Computed values

Calculations on the orthorhombic ZnFe2LiAs2(110) surface (Pmma) (film thickness 7.7 Å) with PBE (remark: doubtful) yield an electronic DOS in a window of about ±0.2 eV centered on the Fermi energy of 0.767 states/eV per atom.
With LDA, we obtain for a 2D form of 3R-niobium disulfide (thickness of 2 layers) an electronic DOS in a window of about ±0.2 eV centered on the Fermi energy of 0.905 states/eV per atom.